[RPBE] aluminum interfacial diffusion at the coincidence-lattice interface of Mo(110) against Ti-terminated TiN(111), 14:13 lattice match, 0.8° rotation, strains of 0.2% and -2.7% in TiN (remark: the same calculation in r2SCAN missed its lab check; an idealized interface): Em(Al_Mo–V_Mo) along [-111] = 1.32 eV, Em(Al_Mo–V_Mo) along [1-12] = 1.32 eV